Simulation summary

Sc2Ti2CdSb [I4mm] by SevenNet-l3i5 (machine-learned potential) → formation enthalpy -0.3 eV/atom
WTi2S6 [C2/m] by r2SCAN+rVV10 → formation enthalpy -1.3 eV/atom
HfVNi4 [Pmmn] by HSE06 (remark: doubtful: it includes the strain energy of another functional's geometry) → formation enthalpy -0.3 eV/atom
AuNiF6 [P-3] by PBEsol → formation enthalpy -1.2 eV/atom